DFT results

With DFT (PBEsol), we obtain for the (1 0 0) tetragonal Ga$_2$NbTa$_2$ surface in P4/mbm, tetragonal (3.4 Å thick) a work function of 4.47 eV.

Calculations on the (001) surface of Ru3Rh2CoAl6 in Immm (12.5 Å film) with r2SCAN+rVV10 yield a work function of 4.84 eV.

Calculations on a (10-10) film of InTi$_3$ (~10 Å thick, outermost In replaced by Bi) with DFT (PBEsol) yield a work function of 4.08 eV.

With vdW-DF3-opt1, we obtain for the (0 0 1) orthorhombic RhTi$_3$ surface in Cmcm, orthorhombic (13.1 Å thick) a work function of 4.36 eV.

With DFT (PBEsol), we obtain for a (100) film of GaAg$_2$SrSi (thickness ≈ 9 Å, indices referred to the ordered cell) a work function of 3.56 eV.

With DFT-LDA, we obtain for a (0001) film of SnAg$_3$ (~7 Å thick, outermost Sn replaced by Pb) a work function of 4.67 eV.

With DFT (PBEsol), we obtain for a (100) film of BiCuO$_3$ (slab thickness of about 10 Å, indexed in the ordered cell, Bi atoms nearest the surface replaced with P) a work function of 6.55 eV.

With r2SCAN meta-GGA, we obtain for the (1 1 0) tetragonal IrV$_8$ surface in I4/mmm, tetragonal (6.3 Å thick) a work function of 4.85 eV.

With PBEsol+SOC, we obtain for the (1 1 0) full-Heusler AlMn$_2$Ti surface (4.2 Å thick) (remark: doubtful) a work function of 4.20 eV.

With DFT-LDA, we obtain for the (0 0 1) tetragonal Ag$_8$Cr surface in I4/mmm, tetragonal (8.1 Å thick) a work function of 4.56 eV.

Calculations on the (1 1 0) orthorhombic In$_4$NiSr surface in Cmcm, orthorhombic (4.3 Å thick) with HSE06 hybrid DFT yield a work function of 3.64 eV.

With AM05, we obtain for the (110) surface of rock-salt ZrN in Fm-3m (9.7 Å film) a work function of 2.13 eV. Measurements on ZrN (Fm-3m) find a work function of 3.9 eV.

With WC, we obtain for the (0001) hexagonal Al$_3$Cr surface in P6$_3$/mmc, hexagonal (4.5 Å thick) a work function of 4.20 eV.

Calculations on the (0 0 1) monoclinic ZnAgNiLa$_2$ surface in P2$_1$/m, monoclinic (6.9 Å thick) with r2SCAN meta-GGA yield a work function of 2.88 eV.

With DFT (PBEsol), we obtain for the (1 1 0) tetragonal Al$_4$Co$_3$Mn surface in P4/mmm, tetragonal (4.0 Å thick) a work function of 4.73 eV.

With BEEF-vdW, we obtain for the (1 0 0) orthorhombic V$_2$TiHfO$_8$ surface in Cmmm, orthorhombic (9.7 Å thick) a work function of 6.31 eV.

Calculations on the (1 0 1) MoSi2-type PdTi$_2$ surface (8.8 Å thick) with r2SCAN+SOC yield a work function of 3.25 eV.

With WC, we obtain for the (101) surface of gamma-ZrH in P42/mmc (10.8 Å film) a work function of 3.92 eV.

Calculations on the (1 1 0) orthorhombic In$_2$Ag$_3$Au$_8$ surface in Cmmm, orthorhombic (14.0 Å thick) with HSE06 hybrid DFT yield a work function of 4.51 eV.

With vdW-DF-cx, we obtain for the (001) surface of Ca4In2O in I41/amd (20.5 Å film) a work function of 2.62 eV.

Calculations on the (1 0 1) L10 RhV surface (8.7 Å thick) with r2SCAN meta-GGA yield a work function of 4.77 eV.

Calculations on the (100) surface of Ti5In2Sb in I4/mmm (10.4 Å film) with r2SCAN meta-GGA yield a work function of 4.12 eV.

Calculations on the (11$\bar{2}$0) rhombohedral CuRu$_3$Ta$_2$Ti$_2$ surface in R3m, rhombohedral (6.6 Å thick) with DFT (PBEsol) yield a work function of 4.50 eV.

Calculations on the (1 0 0) monoclinic MoV$_6$ surface in C2/m, monoclinic (17.8 Å thick) with v2-sregTM yield a work function of 4.12 eV.

Calculations on the (0 1 0) orthorhombic RhMnP surface in Pnma, orthorhombic (7.2 Å thick) with r2SCAN meta-GGA yield a work function of 4.52 eV.

Calculations on the (1 1 0) cubic W$_3$Nb surface in Fm$\bar{3}$m, cubic (6.7 Å thick) with MS-PBEl yield a work function of 4.68 eV.

With HSE06 hybrid DFT, we obtain for the (110) surface of NiFe in I41/amd (9.9 Å film) a work function of 3.90 eV.

Calculations on the (1 0 0) tetragonal Mo$_4$Zr surface in I4/m, tetragonal (14.3 Å thick) with HSE06 hybrid DFT yield a work function of 4.28 eV.

Calculations on the (010) surface of RuBiSb in P21/c (10.2 Å film) with HSE06 hybrid DFT yield a work function of 4.60 eV.

Calculations on the (0 0 1) arsenopyrite-type RhSb$_2$ surface (9.0 Å thick) with r2SCAN meta-GGA yield a work function of 4.63 eV.

Calculations on a sheet of MoSn4S10 in C2/m (2 layers) with r2SCAN+rVV10 (remark: doubtful: the cells may differ in a second way, such as a distortion that only some of them made, so their differences needn't come from the stated change) yield a work function of 6.29 eV.

Calculations on the (0 0 1) tetragonal Fe$_4$ScP$_2$ surface in P4$_2$/mnm, tetragonal (3.5 Å thick) with HSE06 hybrid DFT yield a work function of 3.80 eV.